Simulation summary

BaRuO4 [P21/c], (001) facet, terminated by a half layer of O over Ba | r²SCAN | displacement of surface oxygen atoms away from the middle of the slab: 0.82 Å
Sr2Sn [Pnma], (100) facet, terminated by Sr over Sr and 2 Sn | r²SCAN | direction-averaged surface stress (tensile positive): 0.8 N/m
YCuS2 [P212121], (001) surface, ending in S over YCu, from the bulk band edges | HSE | E_vac − E_CBM: 4.08 eV
MgCdSi2P4 [I-4], Dy on Cd's site | r²SCAN with HSE06 band edges (remark: 4f levels left out) | donor level (+1/0) above E_v: 1.99 eV | donor level (+1/0) below E_c: 0.12 eV
Li3HoSb2 [P-3m1], substitutional Eu on the Ho site (Eu(Ho)), defect formation energy minimized over growth conditions | r²SCAN with HSE06 band edges (remark: further charges may be stable; Its formation energy is below zero at every Fermi level, so either the crystal takes up this defect in bulk, or a competing phase that would limit it isn't listed) | formation energy for E_F in the middle of the band gap: -0.25 eV
Li2TaNbO6 [R3], (11-20) facet, terminated by O over O and O, from the bulk band edges | r²SCAN | ionisation energy: 8.38 eV
Rb3Ac2BiS6 [C2/m], S vacancy defect (Vac(S)), crystallographic position 8j, x/a = 0.23, y/b = 0.34, z/c = 0.71 | r²SCAN+rVV10 with HSE06 band edges | emission FWHM at 300 K for electron capture in charge state +2: 0.44 eV
ZrCuSiAs-type LaZnAsO [P4/nmm], (101) facet, terminated by As over ZnO | r²SCAN | E − E_VBM of occupied surface states: 0.13 eV | direction-averaged surface stress (tensile positive): 0.9 N/m